PET-OMat-S (machine-learned potential) run on Ru2Si (space group Pnma), Mn substituting for Ru (site 2 of 2), 1 in 16 finished: substitution energy E_sub = 0.12 eV
PBEsol run on ordered Mg₀.₅Zn₀.₅Ni₂ (space group No. 216), substitutional In on the Zn site, 1 out of 4 finished: substitution energy E_sub = -0.19 eV
HSE06 run on SnSi₂As₄ (space group No. 111), substitutional Bi on the Sn site, 1 out of 4 (remark: doubtful: it includes the strain energy of another functional's geometry) finished: substitution energy E_sub = 1.05 eV
PBEsol run on cubic pyrochlore calcium pyrotantalate, substitutional Fe on the Ta site, 1 out of 8 finished: substitution energy E_sub = 7.04 eV